Calculated properties

With a mean-field microkinetic model on RPBE//rev-vdW-DF2 (worse than guessing on published processes), we obtain for thermal ALD of Ir on Ir(111) from Ir(C2H4)2(acac), then chd (doses: 10 Pa for 2 s then 100 Pa for 10 s, with 5 s purges, acac: acetylacetonate, chd: 1,3-cyclohexadiene) (remark: this model missed its lab check; the model has no sink for the precursor's carbon, so any that stays limits growth; no growth of Ir; that may be false, as this functional puts deposition too far uphill) a net GPC (Ir, 100 °C) of 0.00 atoms/nm², a net GPC (Ir, 200 °C) of 0.00 atoms/nm², a net GPC (Ir, 300 °C) of 0.00 atoms/nm² and a net GPC (Ir, 400 °C) of 0.00 atoms/nm².